BaLaZnIn3 (P3m1, trigonal)
functional: HSE06
remark: doubtful: the cell and its end members may not have kept one structure
E_mix (ref. BaLaZn4 and BaLaIn4, both P6/mmm): -60.61 meV per atom

MoSiGe (P3212, trigonal)
functional: PBEsol
remark: doubtful: the gap is so narrow that the bands may be crossed or inverted
calculated bandgap energy: 0.02 eV

Rb2TiF4Cl2 (C2/m)
functional: SevenNet-0+D3(BJ) (machine-learned potential)
volume per atom: 20.9 Å^3/atom

Pb2GeSn (Pmm2, orthorhombic)
functional: SCAN
N(E) within ~0.2 eV of E_F: 0.233 states/eV per atom

Cu2IrMg (P4/mmm, tetragonal)
functional: r2SCAN
E_form: -0.11 eV atom⁻¹

In4P2BiSb (P-4m2, tetragonal)
functional: HSE06
E_form: -0.17 eV atom⁻¹

AuCuSn (I4/mmm)
functional: LDA
volume per atom: 17.3 Å^3/atom

Cs4TeSe (P4/mmm, tetragonal)
functional: PET-OMAD-S (machine-learned potential)
compression modulus: 12 GPa

LaLuO3 (P-6m2, hexagonal)
functional: PBEsol
softest optical mode frequency at q = 0 (negative if unstable): 82.31 1/cm
average electronic part of the relative permittivity: 3.743
orientationally averaged refractive index in the long-wavelength limit: 1.935
extraordinary minus ordinary refractive index: 0.275

BeZnS2 (Pmc21)
functional: optB88-vdW
remark: doubtful
conduction-band effective mass: 0.27 m₀

SiC (P42/mnm, tetragonal)
functional: GW (G₀W₀@r²SCAN)
calculated bandgap energy: 3.12 eV
expt.: SiC (phase not stated): band gap = 3.26 eV

Sc2Zn (I4/mmm, tetragonal), on the lattice of Hf2Zn
functional: r2SCAN
nearest-neighbor distance averaged over all atoms: 2.815 Å
avg. NN distance at the Sc site (12 neighbors): 3.102 Å

Ta3Mo4 (R-3m)
functional: HSE06
remark: doubtful: it includes the strain energy of another functional's geometry
E_form: -0.22 eV atom⁻¹

TiIn (P21/m)
functional: r2SCAN
avg. NN distance at the Ti site (12 neighbors): 2.993 Å

periclase (MgO)
functional: GW (G₀W₀@HSE06)
calculated minimum direct energy gap: 8.193 eV
expt.: band gap = 7.8 eV (rock-salt, approximate)

K2NaSbO4 (I-4, tetragonal)
functional: LDA
remark: doubtful: it relaxed to a cell whose proportions differ from the given one's by over 8%
calculated bandgap energy: 2.62 eV